- C absorbed interstitially just beneath the NiSi(010) surface with Ni/Si termination, with b < a < c, C loading of 1.7 atoms/nm², energetically preferred site 2.15 to 4.3 Å deep: rev-vdW-DF2 (remark: metastable, as a structure with a displaced host atom lies lower) C vibrational frequency (lowest of three modes, frozen lattice) 497 cm⁻¹, frequency ν of the second stiffest of the three localized C modes with the host held fixed 584 cm⁻¹, highest of the three C normal-mode frequencies in a rigid host 692 cm⁻¹
- one additional C atom incorporated in an amorphous WN matrix, one periodic cell, energetically preferred site, d(W) = 2.04, 2.11, 2.17, 2.23, 2.25, 2.31 Å: r²SCAN (remark: a most stable site has a host atom moved to another place, and a lower one may have been missed; a learned potential made the glass) C vibrational frequency (frozen host, lowest of three modes) 426 cm⁻¹, median of the three carbon vibration frequencies in the frozen-host approximation 573 cm⁻¹, highest of the three normal-mode frequencies of carbon in a rigid host 769 cm⁻¹
- subsurface interstitial C under the Ni-terminated δ-Ni2Si(100) surface, axes b < a < c, 1.9 C atoms/nm², most stable site 2.15 to 4.3 Å deep: rev-vdW-DF2 C vibrational frequency (lowest of three modes, frozen lattice) 479 cm⁻¹, frequency ν of the second stiffest of the three localized C modes with the host held fixed 644 cm⁻¹, highest of the three C normal-mode frequencies in a rigid host 778 cm⁻¹